optB88-vdW//r2SCAN+rVV10 predicts that the reaction [C2H3O2]* + Ru(EtCp)(NC4H4) → EtCp* + [C2H3O2]Ru(NC4H4) (Ru(EtCp)(NC4H4) = (ethylcyclopentadienyl)(pyrrolyl)ruthenium) at a full inhibitor layer of acetic acid (bound by AcOH + OH* → C2H3O2* + H2O; 3.4 per nm²) on amorphous SiO2 with 4.1 OH per nm² (1.45 nm² cell) (remark: not checked against measurements; a higher saddle may lie on the way; from a constrained structure, not a true saddle; one patch of a glass that a learned potential made; the slab has a lower form) has a transition-state energy (relative to the separated reactants) of 1.71 eV and an activation barrier (from the adsorbed state) of 2.68 eV.